Computed values

Within PBE+D3(BJ), the point defect Fe_Mo in trigonal MoWS2Se2 [P3m1] (substitution level 1/4) is found to have a ΔE_sub of 2.47 eV.
Within PET-OMat-S (machine-learned potential), the point defect Sb_Ge (next to 1 Mo, 5 Si and 4 W) in monoclinic MoW2Ge2Si4 [Cm] (substitution level 1/6) is found to have a ΔE_sub of 1.48 eV.
Within DFT (PBE), the point defect Mn_Nb in tetragonal Ru2MoNb [P4/mmm] (substitution level 1/8) (remark: doubtful: it includes the strain energy of another functional's geometry) is found to have a ΔE_sub of -0.10 eV.
The point defect Cr_Al in β-nickel monoaluminide (substitution level 1/16) was studied in DFT (PBE), where its ΔE_sub equals 1.55 eV.
Within DFT (r2SCAN), S substituting for N in Ca2InN [P21/m] (1 in 8) is found to have a ΔE_sub of -2.39 eV.
Within PET-OMat-S (machine-learned potential), Pb substituting for Co in NiCo2S4 [I41/amd] (1 in 8) is found to have a ΔE_sub of 2.24 eV.
Within DFT (r2SCAN), B substituting for N in CaN2 [I4/mmm] (1 in 16) is found to have a ΔE_sub of -0.09 eV.
Within DFT (r2SCAN), the point defect P_S (next to 3 Mg and 1 Zn) in rhombohedral ZnCdMg2S4 [R3m] (substitution level 1/16) (remark: doubtful) is found to have a ΔE_sub of 3.48 eV.
Within PET-OMat-S (machine-learned potential), boron on the zinc site (site 2 of 3) in Cd2Zn3S5 [#8] (on 1 of 9 sublattice sites) is found to have a ΔE_sub of 2.95 eV.
The point defect Nb_Ta in α-tantalum (substitution level 1/32) was studied in DFT (PBEsol), where its ΔE_sub equals -0.02 eV.
Within DFT (PBEsol), the point defect Zr_Sc (site 2 of 2) in rhombohedral scandium aluminate [R3] (substitution level 1/8) (remark: doubtful) is found to have a ΔE_sub of 2.39 eV.
Within DFT (PBE), the point defect Hf_Sc (site 4 of 4) in monoclinic ordered Sc0.875In0.125N [C2/m] (substitution level 1/21) (remark: doubtful) is found to have a ΔE_sub of -0.23 eV.
Within DFT (r2SCAN), the point defect Si_Al in hexagonal AlSc2 [P6_3/mmc] (substitution level 1/12) is found to have a ΔE_sub of -0.52 eV.
The point defect Ga_Sn in trigonal ordered Sn0.25Si0.25Ge0.5 [P3m1] (substitution level 1/9) was studied in PET-OMat-S (machine-learned potential), where its ΔE_sub equals -0.07 eV.
The point defect As_Sn in rhombohedral GeSiCSn [R3m] (substitution level 1/7) was studied in DFT (r2SCAN) (remark: doubtful: it includes the strain energy of another functional's geometry), where its ΔE_sub equals 1.83 eV.
The point defect Cl_Se (next to 6 Sb) in monoclinic BiSb3Se3Te3 [Cm] (substitution level 1/9) was studied in PBE+D3(BJ), where its ΔE_sub equals -0.19 eV.
The point defect Ga_In in cubic In2Sc6CN [Fm-3m] (substitution level 1/8) was studied in DFT (r2SCAN), where its ΔE_sub equals 0.05 eV.
Within optB88-vdW, the point defect Cd_In in trigonal ordered In0.25Ga0.75S [P3m1] (substitution level 1/4) (remark: doubtful: it includes the strain energy of another functional's geometry) is found to have a ΔE_sub of 0.97 eV.
Within DFT (LDA), the point defect Bi_Cd in cadmium telluride (substitution level 1/16) is found to have a ΔE_sub of 2.20 eV.
Within RPBE, the point defect Mn_Hf in trigonal MoHfC [P3m1] (substitution level 1/9) (remark: doubtful: it includes the strain energy of another functional's geometry) is found to have a ΔE_sub of 1.46 eV.
The point defect P_Si (site 3 of 4) in tetragonal ordered Sn0.125Si0.875 [P-4m2] (substitution level 1/28) was studied in WC (remark: doubtful: it includes the strain energy of another functional's geometry), where its ΔE_sub equals 0.08 eV.
Within DFT (PBE), the point defect As_S (site 2 of 2) in trigonal Cd3SSeTe [P3m1] (substitution level 1/6) is found to have a ΔE_sub of 1.70 eV.
Within DFT (r2SCAN), the point defect P_S (site 3 of 3) in orthorhombic ordered SnS1.5Se0.5 [Imm2] (substitution level 1/12) is found to have a ΔE_sub of 2.18 eV.
The point defect Ba_Sr in hexagonal Be3SrO4 [P-62c] (substitution level 1/6) was studied in PET-OMat-S+D3(BJ) (machine-learned potential), where its ΔE_sub equals 0.41 eV.
Within PBEsol+D3(BJ), the point defect Cl_Se (site 8 of 9) in trigonal ordered SnS0.2Se1.8 [P3m1] (substitution level 1/27) (remark: doubtful: it includes the strain energy of another functional's geometry) is found to have a ΔE_sub of -0.83 eV.
I substituting for Te in PbSnSeTe [R3m] (1 in 7) was studied in DFT (PBE) (remark: doubtful: it includes the strain energy of another functional's geometry), where its ΔE_sub equals -0.56 eV.
Within DFT (LDA), the point defect Se_Bi (next to 2 Li and 9 Na) in hexagonal ordered Na1.5Li1.5Bi [P-6m2] (substitution level 1/6) (remark: doubtful: it includes the strain energy of another functional's geometry) is found to have a ΔE_sub of -1.07 eV.
Within PET-OMat-S (machine-learned potential), Ga substituting for Si in diamond cubic Si [Fd-3m] (1 in 54) is found to have a ΔE_sub of 0.44 eV.
Within DFT (PBEsol), the point defect Au_Mg in rhombohedral Al7Mg [R-3m] (substitution level 1/4) is found to have a ΔE_sub of -1.36 eV.
The point defect Bi_Sn in orthorhombic SnAg2BaS4 [I222] (substitution level 1/4) was studied in DFT (r2SCAN), where its ΔE_sub equals 1.69 eV.
The point defect Bi_Se in trigonal WSnS3Se [P3m1] ((0001)-oriented, in-plane biaxial strain of -1%, 1 of 4 sites doped) was studied in PBE+D3(BJ), where its ΔE_sub equals 2.00 eV.
Within PET-OMAD-S (machine-learned potential), the point defect P_N (site 2 of 2) in monoclinic Hf5C2N3 [C2/m] (substitution level 1/9) is found to have a ΔE_sub of 2.91 eV.